Calculated properties

Crystal & Symmetry & Case & Theory & Density of states within about 0.2 eV of the Fermi energy [states/eV per atom] & Strain energy [meV per atom] & Uniaxial stress (tension positive) [GPa] \\
\hline
W$_{4}$MoN$_{5}$ & Amm2 & +2% axial strain in the [010] direction & DFT (PBE) & 0.542 & 6.461 & 9.928 \\